Simulation summary

At the PBEsol level, Co3PdNi4 in C2/m (+1% biaxial strain in the (100) plane) shows a D(E) averaged from about 0.2 eV below to about 0.2 eV above E_F of 1.175 states/eV per atom, a spin polarization around the Fermi energy of -73.23 %, a largest atomic spin magnetic moment of 1.732 μB, a strain energy per atom of 1.993 meV atom⁻¹ and a mean in-plane stress σ_∥ (positive = tensile) of 2.796 GPa.
At the rev-vdW-DF2 level, MnSe2 in P-3m1 shows a D(E) averaged from about 0.2 eV below to about 0.2 eV above E_F of 0.614 states/eV per atom, an average Fermi velocity of 2.802 10⁵ m/s, a spin polarization around the Fermi energy of -28.29 %, a largest atomic spin magnetic moment of 2.785 μB, a magnetocrystalline anisotropy energy E_MCA (positive favors an easy axis) of 0.332 meV atom⁻¹ and a MAE density (easy axis if positive) of 2.671 MJ/m³. Experiment gives MnSe2 (cubic, Pa-3) an ordered moment of 5 μB (for Mn, 4.2 K).
At the LDA level, MoTa2Se4Te2 in P-6m2 shows a D(E) averaged from about 0.2 eV below to about 0.2 eV above E_F of 0.724 states/eV per atom.
At the LAK level, VCo in Pm-3m (+0.5% [110] uniaxial strain) shows a D(E) averaged from about 0.2 eV below to about 0.2 eV above E_F of 0.349 states/eV per atom, an average Fermi velocity of 2.633 10⁵ m/s, a spin polarization around the Fermi energy of 76.01 %, a largest atomic spin magnetic moment of 1.777 μB, a strain energy per atom of 0.232 meV atom⁻¹ and a uniaxial stress (tension positive) of 1.409 GPa.